Calculations on Ba8Bi4O17 (I4mm) with DFT-r2SCAN yield an electron density of states mass of 1.9 m_e, an effective density of conduction states at 300 K of 6.6e+19 per cm³, a distance to the next conduction band of 0.52 eV, a hole mass of 0.75 m_e, a hole density of states mass of 1.3 m_e and an effective density of valence states at 300 K of 3.9e+19 per cm³.
With DFT-r2SCAN, we obtain for MgZnSnF6 (P312) an electron density of states mass of 0.63 m_e, an effective density of conduction states at 300 K of 1.2e+19 per cm³, a distance to the next conduction band of 1.69 eV, a hole mass of 1.3 m_e, a hole density of states mass of 2.0 m_e and an effective density of valence states at 300 K of 6.9e+19 per cm³.
With r²SCAN+rVV10, we obtain for Cs2PbCd2Se4 (C2/m) an electron density of states mass of 0.80 m_e, an effective density of conduction states at 300 K of 1.8e+19 per cm³, a distance to the next conduction band of 0.37 eV, a hole mass of 1.3 m_e, a hole density of states mass of 2.5 m_e and an effective density of valence states at 300 K of 9.8e+19 per cm³.
Calculations on Cs3Dy2ScTe6 (C2/m) with r²SCAN+rVV10 yield an electron density of states mass of 1.3 m_e, an effective density of conduction states at 300 K of 3.9e+19 per cm³, a distance to the next conduction band of 0.20 eV, a hole mass of 0.51 m_e, a hole density of states mass of 1.0 m_e and an effective density of valence states at 300 K of 2.5e+19 per cm³.
Calculations on FrEuBr3 (Cmcm) with r²SCAN+rVV10 yield an electron density of states mass of 0.55 m_e, an effective density of conduction states at 300 K of 1e+19 per cm³, a distance to the next conduction band of its spin of 0.02 eV, a distance to the conduction bottom of the other spin of 0.29 eV, a hole mass of 35 m_e and a hole density of states mass of 25 m_e.
Calculations on Rb2ZrO3 (Cmcm) with DFT-r2SCAN yield an electron density of states mass of 0.47 m_e, an effective density of conduction states at 300 K of 8.1e+18 per cm³, a distance to the next conduction band of 0.91 eV, a hole mass of 2.3 m_e, a hole density of states mass of 3.6 m_e and an effective density of valence states at 300 K of 1.7e+20 per cm³.
Calculations on CaZnTeO5 (C2/c) with DFT-r2SCAN yield an electron density of states mass of 0.38 m_e, an effective density of conduction states at 300 K of 5.9e+18 per cm³, a distance to the next conduction band of 2.38 eV, a hole mass of 2.6 m_e, a hole density of states mass of 5.2 m_e and an effective density of valence states at 300 K of 3e+20 per cm³.
Calculations on SrLaAgSeS2 (Cmcm) with r²SCAN+rVV10 yield an electron density of states mass of 1.3 m_e, an effective density of conduction states at 300 K of 3.8e+19 per cm³, a distance to the next conduction band of 0.11 eV, a hole mass of 1.3 m_e, a hole density of states mass of 2.2 m_e and an effective density of valence states at 300 K of 8.4e+19 per cm³.